Within DFT (r2SCAN), ordered Mg0.2Hg0.8Te (I-4, no. 82) is found to have a total magnetic moment per atom of 0.00 μB per atom.
pyrochlore lanthanum hafnium oxide (Fd-3m, no. 227) was studied in r2SCAN+rVV10, where its total magnetic moment per atom equals 0.00 μB per atom.
YMo2Fe5Co5 (P-1) was studied in DFT (r2SCAN), where its total magnetic moment per atom equals 1.53 μB per atom.
RbMg3Al8 (P3m1, no. 156) was studied in DFT (r2SCAN), where its total magnetic moment per atom equals 0.00 μB per atom.